DFT results

Q: What does rev-vdW-DF2 give for CH$_{3}$ at an selenium site in freestanding monolayer 2H-MoSe$_{2}$ (remark: the same atoms are lower as another defect; not checked against measurements)?
A: The formation energy when neutral (from graphite, H2 gas and solid Se) is 2.89 eV.

Task: estimate the DD-PBE0 on HSE06 geometries result for substitutional osmium on the silicon site in α-quartz SiO$_{2}$ (P3$_{2}$21) (charge -1, spin 3/2, about C2 symmetry, nucleus: O with 1 Si at 1.60 Å and 1 Os at 1.93 Å, 1.93 Å from the atom with the most spin, mean of 2 alike).
Answer: a$_{iso}$(¹⁷O) -2.46 MHz, ¹⁷O anisotropic hfi parameter (A∥ − a)/2 4.48 MHz, ¹⁷O nuclear quadrupole coupling e²Qq/h -4.00 MHz and net spin within the atom's Voronoi cell 0.162 electrons

Task: estimate the r²SCAN on HSE06 geometries result for the lanthanum–silicon complex (La$_\text{Hf}$–Si$_\text{Hf}$) in HfZrO$_{4}$ (Pc) (polar orthorhombic phase, Hf and Zr in alternate (001) planes, charge 0, spin 1/2, about C1 symmetry, nucleus: Si with 4 O at 1.66 to 1.69 Å, part of the defect, 3.0 Å from the atom with the most spin) (remark: a lower, rearranged state exists; the isotropic part lacks core polarization).
Answer: Si-29 contact hyperfine constant 13.5 MHz and ²⁹Si anisotropic hyperfine parameter b (with A∥ = a + 2b) -0.38 MHz

Q: What does r²SCAN+rVV10//rev-vdW-DF2 give for the surface reaction Si$_{3}$H$_{8}$_ad → SiH$_{3}$SiHSiH$_{3}$_ad + H_ad on Si-terminated NbSi$_{2}$(10$\bar{1}$2) in the presence of 5.2 coadsorbed I per nm² (cell cross-section 1.53 nm^2) (remark: not checked against measurements; an adsorbed state may be short-lived; the surface itself rearranges; the layer rearranges into a higher form than its reference, and a lower one may exist)?
A: The reaction energy relative to isolated adsorbed species, without coadsorbate interactions is -0.50 eV.